Computed values

[mBEEF] Al6AuAg7 (Amm2) (remark: doubtful: it includes the strain energy of another functional's geometry): energy of mixing from Au4Al3 and Ag4Al3 in the I4/mmm structure = 1.239 meV/atom